When an O₂ molecule at an interstitial site in amorphous InGaZnO with an In:Ga:Zn ratio of 3:1:1 is calculated with HSE06 (remark: a learned potential made the glass; not checked against measurements, and a related check on crystals missed), the SD of ε(0/-2) over sites next to voids is 0.20 eV and the SD of ε(-1/-2) over sites next to voids is 0.27 eV.